Q: What does HSE06 hybrid DFT give for SnMg₂GeN₄ [I4̄] (temperature: 300)?
A: The c-axis lattice thermal conductivity at room temperature from the Boltzmann transport equation with HSE06 is 51.72 W m-1 K-1.